Q: What does DFT-r2SCAN give for Ta2Al3Sn [Fmmm] (remark: doubtful: the cell and its end members may not have kept one structure)?
A: The mixing enthalpy with respect to I4/mcm TaSn2 and I4/mcm TaAl2 is -25.31 meV/atom.